When HCl on mono-H-terminated Si(100)-(2×1), both dimer atoms carrying one H each (0.85 intact molecules per nm²) is calculated with HSE06-D3//r2SCAN+rVV10 (remark: not checked against measurements), the adsorption energy (negative if bound) is -0.22 eV.

When RuO4 on amorphous Si3N4 (4.3 NH2 and 4.3 NH per nm²) (0.86 intact molecules per nm²) is calculated with r2SCAN+rVV10 (remark: not checked against measurements; a lower magnetic state wasn't used; one small patch, and a learned potential made the glass; the surface is metastable, as it has a lower form; a bond of the surface opens), the adsorption energy (negative if bound) is -1.23 eV.

When CH3CHCH2 adsorbed on Rh(111) is calculated with rev-vdW-DF2 (remark: this method missed its lab check), the adsorption energy E_ads (negative = bound) is -1.27 eV and the formation energy relative to CH4(g) and H2(g) is 1.56 eV.

We ran vdW-DF2 on MoCl5 adsorbate on the clean (111) surface of iridium (0.98 intact molecules per nm²) (remark: the same calculation in r2SCAN+rVV10 missed its lab check) and found that its adsorption energy (negative if bound) is -2.21 eV.

When SiCl2-adsorbed hydroxylated α-Al2O3 (0001) surface, 15.3 bridging OH groups/nm² (0.73 intact molecules per nm²) is calculated with RPBE-D3//r2SCAN+rVV10 (remark: not checked against measurements), the adsorption energy (negative if bound) is -1.45 eV.

We ran RPBE//rev-vdW-DF2 on Si-terminated TiSi(210) (lattice constants b < c < a) with adsorbed CH3NH2 (remark: the same calculation in rev-vdW-DF2 missed its lab check) and found that its adsorption energy E_ads (negative = bound) is -0.79 eV and its formation energy relative to CH4(g), NH3(g) and H2(g) is 0.37 eV.

When AlMe2Cl adsorbed on bare 4H-SiC(11-20) (0.93 intact molecules per nm²) is calculated with r2SCAN+rVV10 (remark: this method missed its lab check; counts from the monomer, though the vapour can be largely dimers), the adsorption energy (negative if bound) is -3.45 eV.

We ran r2SCAN+rVV10 on NbCl5 adsorbate on a clean TiN(100) substrate (0.86 intact molecules per nm²) (remark: this method missed its lab check) and found that its adsorption energy (negative if bound) is -5.25 eV.

When (benzene)(1,3-cyclohexadiene)ruthenium adsorbed on amorphous SiO2 with 4.1 F per nm² (0.69 intact molecules per nm²) is calculated with ωB97M-V//r2SCAN+rVV10 (remark: not checked against measurements; one small patch, and a learned potential made the glass; the surface is metastable, as it has a lower form), the adsorption energy (negative if bound) is -0.76 eV.

We ran RPA+rSE@PBEsol//r2SCAN+rVV10 on AlMe2Cl adsorbed on aminated monoclinic HfO2(001), with 3.8 bridging NH2 and 3.8 bridging OH per nm² (0.95 intact molecules per nm²) (remark: not checked against measurements; counts from the monomer, though the vapour can be largely dimers; the surface is metastable, as it has a lower form) and found that its adsorption energy (negative if bound) is -2.05 eV.

When RuCp2 adsorbed on Si0.5Ge0.5(100)-(2×1), with one Cl on each dimer atom (0.82 intact molecules per nm²) is calculated with RPBE-D3//r2SCAN+rVV10 (remark: not checked against measurements; the gap nearly closes, so it's sensitive to the cell and method; one random arrangement of the alloy), the adsorption energy (negative if bound) is -0.49 eV.

We ran HSE06-D3//r2SCAN+rVV10 on SF6 over hydroxylated h-La2O3(0001) (hexagonal, 10.0 OH per nm²) (0.83 intact molecules per nm²) (remark: not checked against measurements; one of several forms of this termination; the surface is metastable, as it has a lower form; at best metastable, as a reacted form is lower in r2SCAN+rVV10) and found that its adsorption energy (negative if bound) is -0.35 eV.